Calculated properties

Compound  Symmetry  Functional  Result  expt.
orthorhombic NaRaNiGe  Cmcm, #63  r²SCAN  density 4.72 g/cm³; energy above competing phases 50 meV/atom; cohesive energy 3.06 eV/atom; states at Fermi level 0.43 per eV per atom  -
half-Heusler HoNiSb  -  r²SCAN  density 9.23 g/cm³; energy above competing phases -109 meV/atom  -
tetragonal Tl5Te2I  I4/mcm, #140  r2SCAN+rVV10  density 8.43 g/cm³; energy above competing phases -18 meV/atom; cohesive energy 2.71 eV/atom  -
tetragonal Mg3PdPt2  P4/mmm, #123  r²SCAN  density 10.16 g/cm³; energy above competing phases 3 meV/atom; cohesive energy 4.28 eV/atom; states at Fermi level 0.20 per eV per atom  -
trigonal potassium tellurite  P-3, #147  r2SCAN+rVV10  density 3.60 g/cm³; energy above competing phases 7 meV/atom; cohesive energy 3.82 eV/atom  -
rhombohedral NaMgZn3P3  R3m, #160  GGA-PBEsol  density 3.70 g/cm³  -
LuAgSe2  P-3m1  r2SCAN+rVV10  density 7.97 g/cm³; energy above competing phases 4 meV/atom; cohesive energy 4.62 eV/atom  LuAgSe2 (orthorhombic, AgErSe2 type, P212121): density = 7.64 g/cm³ (X-ray density)
hexagonal silver iodide  P63/mmc, #194  r²SCAN  density 6.71 g/cm³; cohesive energy 2.33 eV/atom  AgI (iodyrite, P63mc): density = 5.68 g/cm³; AgI (phase not stated): cohesive energy = 108 kcal/mol
BaZn7S8  P-4m2  r²SCAN  density 4.29 g/cm³; energy above competing phases 28 meV/atom; cohesive energy 3.37 eV/atom  -
orthorhombic Ca2ZnSi3  Imm2, #44  r²SCAN  density 3.07 g/cm³; energy above competing phases 10 meV/atom; cohesive energy 3.76 eV/atom; states at Fermi level 0.26 per eV per atom  -
Rb2PbF6  P-3m1  r2SCAN+rVV10  density 5.39 g/cm³; energy above competing phases -58 meV/atom; cohesive energy 3.80 eV/atom  -
tetragonal Tl4CdTe3  I4/mcm, #140  r2SCAN+rVV10  density 8.91 g/cm³; energy above competing phases 50 meV/atom; cohesive energy 2.60 eV/atom; states at Fermi level 0.04 per eV per atom  -